bare molybdenum (110) substrate, band of the bend of CH bonded to two C and Mo (the 3rd highest in wavenumber of 3 such; 2 modes per cell) at the reacting site after the step C5H5* → C5H4* + H* (earlier: Cp is adsorbed alone), simulation cell of 1.1 nm² / rev-vdW-DF2 (remark: such values missed their lab check in r2SCAN+rVV10; the product may have lower forms) / ω_harm (intensity-weighted mean) 778 1/cm
monoclinic HfO2 (space group P21/c), Si on Hf's site next to interstitial Cu, charge 0, C1 symmetry, local vibrational mode: the highest of 2 / HSE06 at r2SCAN's lattice (remark: its lab check passed, but had no case like this) / harmonic vibrational frequency 949 1/cm
AlN (aluminum nitride), Li_Al–Hᵢ, charge +1, Cs symmetry, local vibrational mode: the only one, mainly a stretch of N-H / PBEsol at r2SCAN's lattice (remark: the ground state's spin is unsure) / harmonic vibrational frequency 3416 1/cm
(101)-oriented alpha-cristobalite SiO₂ with 4.9 Q3 Si-OH surface sites per nm², gain peak (mostly the antisymmetric deformation of CH3 bonded to C) in the infrared difference spectrum (after less before, reacting groups only, field normal to the surface, 20 cm-1 line width) of the step O-H* + Hf(MeCp)2Me(OMe) → O-Hf(MeCp)Me(OMe)* + MeCpH, simulation cell of 1.6 nm² / r2SCAN+rVV10 (remark: such values missed their lab check in r2SCAN+rVV10; the product may have lower forms) / harmonic frequency 1474 1/cm